DFT results

PET-OMAD-S (machine-learned potential) gives Ti5Al2C3 MAX phase (uniaxial [11-20] strain of +1%) a total energy per atom referenced to zero strain of 1.048 meV per atom and a σ_uniaxial (tensile > 0) of 2.600 GPa.